zircon-type TaBO4; r²SCAN; mean Ta Bader volume: 8.3 Å3; mean B Bader volume: 1.1 Å3; mean O Bader volume: 10.9 Å3
CaYAgSe3 in #11; r²SCAN; DOS effective mass m_d* of the conduction band: 0.56 m_e; effective DOS N_c (T = 300 K): 1.1e+19 cm^-3; gap to the next-higher conduction band: 0.36 eV; effective mass of a hole (m*_h): 0.81 m_e; valence-band density-of-states effective mass: 1.8 m_e; effective density of states at the valence band edge at 300 K: 6e+19 cm^-3
ScMg2Au2Zn2 in #166; r²SCAN; mean Bader effective charge Q_B of Sc: 1.56 e; mean Bader effective charge Q_B of Mg: 1.51 e; mean Bader effective charge Q_B of Au: -2.22 e; mean Bader effective charge Q_B of Zn: -0.07 e
ScRh4Zn3 in R-3m; r²SCAN; mean Sc Bader volume: 9.2 Å3; mean Rh Bader volume: 17.4 Å3; mean Zn Bader volume: 11.1 Å3
Ta2MoB6 in P6/mmm; r²SCAN; CIE L*: 86; CIELAB red-green coordinate a*: 1; CIE b*: 0.00; chroma in the CIE L*a*b* colour space: 1
ZnRhF6 in #163; r²SCAN; computed minimum direct band gap: 0.43 eV
Ni2HfSi in #194; r²SCAN; modulus of hydrostatic compression: 195 GPa
Na2AgICl6 in P1; r²SCAN+rVV10; shortest Ag–Cl distance: 2.45 Å; shortest I–Cl distance: 2.48 Å; shortest Na–Cl distance: 2.63 Å
Zr2Se3 in P21/m; HSE06; computed minimum direct band gap: 0.40 eV; computed energy gap including spin-orbit interaction: 0.09 eV; computed minimum direct band gap with spin-orbit coupling: 0.41 eV
Ag4AuSn in #38; r²SCAN; ρλ along the worst axis: 16.3 ×10⁻¹⁶ Ω m²
SrLa4Cr5O15 in C2/m; r²SCAN+U; mean Bader effective charge Q_B of Sr: 1.63 e; mean Bader effective charge Q_B of La: 2.16 e; mean Bader effective charge Q_B of Cr: 1.91 e; mean Bader effective charge Q_B of O: -1.32 e
Cs2NiF6 in #225; HSE06; computed minimum direct band gap: 4.73 eV; computed energy gap including spin-orbit interaction: 4.60 eV
Ag5Ga4 in #139; r²SCAN; spectral reflectance R(λ) at 450 nm: 83 %; spectral reflectance R(λ) at 550 nm: 83 %; spectral reflectance R(λ) at 633 nm: 83 %; spectral reflectance R(λ) at 650 nm: 84 %
CdPu2O8 in C2/m; r²SCAN shifted to the HSE06 gap; refractive index in the long-wavelength limit: 2.33; high-frequency dielectric constant: 5.41; index of refraction n for 589 nm light: 2.54; double refraction at long wavelengths: 0.531; refractive-index anisotropy at 589 nm: 0.755; direct-transition absorption onset at α = 1 × 10⁴ cm⁻¹: 2.59 eV
MnIn2F5 in #60; r²SCAN+U; mean Bader effective charge Q_B of Mn: 1.64 e; mean Bader effective charge Q_B of In: 1.24 e; mean Bader effective charge Q_B of F: -0.83 e
GdNiSb2 in #129; r²SCAN; net spin moment: 0.00 μB per atom